Simulation summary

Compound	Symmetry	Case	Theory	Result
MgZnPtO4	Imma	-	DFT (r2SCAN)	distance to the next valence band 0.37 eV
Sc2MnSi3	P63/mmc	-	DFT (r2SCAN)	volume 15.1 Å³ per atom
Ag5 O4 Sb1	C2/m	-	DFT (r2SCAN)	formation energy -0.55 eV per atom
Ga1 Mg1 Ni1 Pd1	F-43m	-	DFT (r2SCAN)	calculated band gap 0.00 eV
MnTi2S6	P-3m1	-	r2SCAN+rVV10	shear modulus 29.5 GPa; Young's modulus 71.4 GPa; Poisson ratio 0.21; density 3.35 g/cm³; hydrostatic bulk modulus 31.6 GPa; universal anisotropy index 4.2
UNpGa	P-1	237Np Mössbauer spectrum	DFT (r2SCAN)	isomer shift against NpAl2 (Np) -12 mm/s
Nb3VS6	P6322	-	DFT (r2SCAN)	states at the Fermi level per eV per atom of its element (Nb 4d) 0.030; states at the Fermi level per eV per atom of its element (V 3d) 0.17; states at the Fermi level per eV per atom of its element (S 3p) 0.013
Cl6 Eu4 O1	P63mc	Eu-151 Moessbauer spectrometry	r2SCAN+rVV10	mean isomer shift against EuF3 -13.6 mm/s
Co3 Si1 Ta2	P63/mmc	-	DFT (r2SCAN)	log moment slope with log volume 18.9; hydrostatic bulk modulus 263 GPa
SrEu2UO6	P21/c	-	DFT (r2SCAN)	states at the Fermi level 1.15 per eV per atom
In1 Ni1 O6 Pu1	P-31c	-	hybrid DFT (HSE06)	sizes of the largest moments within atomic spheres (Ni) 1.70 μB; sizes of the largest moments within atomic spheres (Pu) 1.38 μB; sizes of the largest moments within atomic spheres (O) 0.14 μB
Cu5 Pd6 Sc1	Cmmm	-	DFT (r2SCAN)	unscreened plasma energy of free electrons 4.64 eV; least unscreened plasma energy over polarisations 4.20 eV; plasmonic quality −ε1/ε2 at 633 nm 0.22; sunlight absorbed by an opaque piece 38 %; daylight through a 10 nm film 21 %; width of hyperbolic range 0.00 eV
Au2 Mg4 Ni1	R-3m	-	DFT (r2SCAN)	permittivity at 633 nm (ε1) -12; permittivity at 633 nm (ε2) 15
Rb2 Sb2 Se6 Ti1	C2/m	-	r2SCAN+rVV10	hole mass (along b) 0.13 m_e; hole mass (along a) 0.23 m_e; hole mass (normal to the ab plane) 6.0 m_e
Ag3 Cd1 Cl8 Na3	R-3m	-	DFT (r2SCAN)	hole mass (in the ab plane) 5.7 m_e; hole mass (along c) 2.7 m_e
PtTe5	P2/m	-	r2SCAN+rVV10	mean Bader charge (Pt) -0.44 e; mean Bader charge (Te) 0.09 e